WMoSn in I4/mmm, neutral Sn vacancy, 30-atom cell, from the pure elements by HSE06 hybrid DFT (remark: doubtful: it includes the strain energy of another functional's geometry) => formation energy 2.66 eV
BaAuIn2Ge in Fmm2 by PET-OMat-S (machine-learned potential) => volume 26.7 Å³/atom
Mo5Ag in P2/m, (100) slab, 10.7 Å film by HSE06 hybrid DFT => density of states within about 0.2 eV of the Fermi level 0.560 states/eV per atom
NbCo2Ni in R-3m, (0001) surface, 12.3 Å film by r2SCAN meta-GGA => density of states within about 0.2 eV of the Fermi level 0.613 states/eV per atom, spin polarisation near the Fermi level -48.26 %, largest spin moment on one atom 1.331 μB
In2Ga5P3Sb4 in P1, Mg substituting for Ga (site 3 of 5), 1 in 15 by HSE06 hybrid DFT => computed gap between filled and empty levels 0.000 eV
Sr4P2ClBr in P2/m by r2SCAN meta-GGA => shear modulus (Hill average) 21.10 GPa, Young's modulus (Hill average) 52.27 GPa, Poisson's ratio (Hill average) 0.239, longitudinal speed of sound in a polycrystal 4.177 km/s, transverse speed of sound in a polycrystal 2.446 km/s, elastic Debye temperature 256.9 K
Fr3FeF6 in Fm-3m by HSE06 hybrid DFT => largest spin moment on one atom 4.271 μB
Ti2NiPtGe2 in P-4m2 by DFT-LDA => shear modulus (Hill average) 77.61 GPa, Young's modulus (Hill average) 202.6 GPa, energy of mixing from TiPtGe and TiNiGe in the F-43m structure 21.86 meV/atom, Poisson's ratio (Hill average) 0.305, longitudinal speed of sound in a polycrystal 5.631 km/s, transverse speed of sound in a polycrystal 2.980 km/s
Y2Sc4O9 in Cm, neutral Sc-on-Y antisite (site 2 of 2), 30-atom cell by HSE06 hybrid DFT => computed widest gap near the Fermi level 5.305 eV, computed gap between filled and empty levels 5.305 eV
La5IrGa2 in Pbam, (100) surface, 15.8 Å film by r2SCAN meta-GGA => surface energy 0.75 J/m2
Mg2Cd3Te5 in R3m, (11-20) slab, 9.2 Å film by r2SCAN meta-GGA => ionization energy 5.78 eV
WMo, (111) film, about 7 Å thick, with Ta for the outermost W by r2SCAN meta-GGA => work function 3.71 eV
Sc2CoGa in Fm-3m, (110) slab, 6.8 Å film by HSE06 hybrid DFT (remark: not the ground state; doubtful: it includes the strain energy of another functional's geometry) => surface energy 1.64 J/m2
Zr3ZnIn2 in P4/mmm, Ag substituting for In, 1 in 18 by GGA-PBEsol => substitution energy 0.51 eV
Sc3As2Se in Immm, (010) surface, 10.8 Å film by HSE06 hybrid DFT => computed band gap 0.00 eV
VW2Si6 in I4/mmm, Nb substituting for vanadium, 1 in 4 by r2SCAN meta-GGA => density of states within about 0.4 eV of the Fermi level 0.231 states/eV per atom